First-principles data

According to evGW0@PBEsol, Tl4H2SeSBr2 [Pm] has a calculated energy band gap of 2.70 eV.
At the HISS level, Sr2CoO2Cl2 [No. 139] (remark: doubtful) shows a calculated energy band gap of 2.94 eV.
According to PBEsol0+SOC, Mg3Cd3Se5Te [No. 156] has a calculated energy band gap of 1.67 eV.
According to LDA, Ag2BiGaS4 [No. 82] (on the lattice of Ag2BiGaSe4) has a calculated energy band gap of 1.26 eV.